{"formula": "Ni2CuAl3", "sg": "P4mm, no. 99", "xc": "PBEsol", "average volume per atom [A^3/atom]": 12}
{"formula": "HfZrC2", "sg": "P4/mmm", "xc": "PBEsol", "average volume per atom [A^3/atom]": 12}